Computed values

With r2SCAN, we obtain for Ca2YOsO6 (space group P21/c) a magnetic moment per atom of 0.00 μ_B/atom.